{"compound": "ScAsS", "space_group": "Pnma", "system": "temperature: 300", "method": "Boltzmann equation in r2SCAN+rVV10", "remark": "without scattering by electrons", "average lattice thermal conductivity at 300 K (r2SCAN+rVV10) [W/(m K)]": 9.83, "κ_lat along the lowest-conductivity axis (T = 300 K, BTE, r²SCAN) [W/(m K)]": 3.49, "ratio of largest to smallest principal lattice thermal conductivity at 300 K from the phonon Boltzmann equation at the r²SCAN level": 3.83}
{"compound": "Cu2InS3", "space_group": "Cc", "system": "temperature: 300", "method": "Boltzmann equation in r2SCAN+rVV10", "remark": "without scattering by electrons; metallic, and in good metals electrons carry most of the heat; the lattice part leaves out scattering by electrons, so may be too high", "average lattice thermal conductivity at 300 K (r2SCAN+rVV10) [W/(m K)]": 12.63, "κ_lat along the lowest-conductivity axis (T = 300 K, BTE, r²SCAN) [W/(m K)]": 11.99, "ratio of largest to smallest principal lattice thermal conductivity at 300 K from the phonon Boltzmann equation at the r²SCAN level": 1.11}